Simulation summary

r2SCAN meta-GGA run on YP5 (P2_1/m, monoclinic) finished: formation energy = -0.66 eV atom⁻¹
r2SCAN+rVV10 run on ZrTeS4 (C2/m, monoclinic) finished: formation energy = -0.85 eV atom⁻¹
r2SCAN+rVV10 run on NaCu2PaCl8 (P-1, triclinic) finished: formation energy = -1.64 eV atom⁻¹
r2SCAN meta-GGA run on ZnInGaO4 (R3m, rhombohedral) finished: formation energy = -1.88 eV atom⁻¹
r2SCAN meta-GGA run on Ni0.746Rh0.254 (Fm-3m, cubic), random alloy finished: formation energy = 0.02 eV atom⁻¹
r2SCAN+rVV10 run on HgAuSe (C2/m, monoclinic) finished: formation energy = -0.11 eV atom⁻¹
r2SCAN+rVV10 run on Ti2CBi (Pmmn) finished: formation energy = -0.69 eV atom⁻¹
r2SCAN+U run on Ni2ScSbO6 (R3) finished: formation energy = -2.09 eV atom⁻¹
r2SCAN meta-GGA run on EuCu5 (P6/mmm, hexagonal) finished: formation energy = -0.11 eV atom⁻¹
r2SCAN meta-GGA run on ε-CoSi finished: formation energy = -0.48 eV atom⁻¹ [observed: formation enthalpy = -24 kcal/mol (FeSi type)]
r2SCAN meta-GGA run on Ti3Si0.25As0.75 (P42/n), random alloy finished: formation energy = -0.69 eV atom⁻¹
r2SCAN+U run on GdTi0.625Sc0.375O3 (Pnma), random alloy finished: formation energy = -3.67 eV atom⁻¹
r2SCAN meta-GGA run on Cu2ZnSn0.75Ge0.25S4 (I-4), random alloy finished: formation energy = -0.57 eV atom⁻¹
r2SCAN meta-GGA run on CuIn0.25Ga0.75Se2 (I-42d, tetragonal), random alloy finished: formation energy = -0.57 eV atom⁻¹
r2SCAN meta-GGA run on luzonite Ga3AlAs4 (P-43m) finished: formation energy = -0.49 eV atom⁻¹
r2SCAN+U run on α-Fe2O3 finished: formation energy = -1.70 eV atom⁻¹ [observed: formation enthalpy = -824.2 kJ/mol (α, 298 K)]
r2SCAN+rVV10 run on AgIn0.1Ga0.9Te2 (I-42d, tetragonal), random alloy finished: formation energy = -0.30 eV atom⁻¹
r2SCAN meta-GGA run on TlNiO3 (Pnma, orthorhombic) finished: formation energy = -0.89 eV atom⁻¹
r2SCAN+U run on Ba3FeO5 (Pnma, orthorhombic) finished: formation energy = -2.50 eV atom⁻¹
r2SCAN meta-GGA run on TaFe0.75Ru0.25P (Pnma, orthorhombic), random alloy finished: formation energy = -0.75 eV atom⁻¹
r2SCAN+rVV10 run on HfSiTe4 (Cmc2_1, orthorhombic) finished: formation energy = -0.50 eV atom⁻¹
r2SCAN meta-GGA run on Hf0.75Ti0.25O2 (P2_1/c, monoclinic), random alloy finished: formation energy = -3.65 eV atom⁻¹
r2SCAN+rVV10 run on Cd0.944Pb0.056Se (P6_3mc, hexagonal), random alloy finished: formation energy = -0.70 eV atom⁻¹
r2SCAN+rVV10 run on Ge4TeSe3 (R3m, rhombohedral) finished: formation energy = -0.13 eV atom⁻¹
r2SCAN meta-GGA run on Mo0.375W0.625O3 (P2_1/c, monoclinic), random alloy finished: formation energy = -2.22 eV atom⁻¹
r2SCAN+rVV10 run on SbTe (P-3m1, trigonal) finished: formation energy = -0.11 eV atom⁻¹
r2SCAN+U run on Y2MoTiO7 (I4_1/a, tetragonal), random alloy finished: formation energy = -3.31 eV atom⁻¹
r2SCAN+rVV10 run on Bi2Te2.267Se0.733 (R-3m, rhombohedral), random alloy finished: formation energy = -0.30 eV atom⁻¹
r2SCAN meta-GGA run on monoclinic LaTaO4 finished: formation energy = -3.52 eV atom⁻¹
r2SCAN meta-GGA run on CrFe2Rh (I4/mmm) finished: formation energy = -0.05 eV atom⁻¹
r2SCAN meta-GGA run on Nb3Se3S (P6_3/m, hexagonal), random alloy finished: formation energy = -1.09 eV atom⁻¹
r2SCAN meta-GGA run on In0.875V0.125N (P6_3mc, hexagonal), random alloy finished: formation energy = -0.18 eV atom⁻¹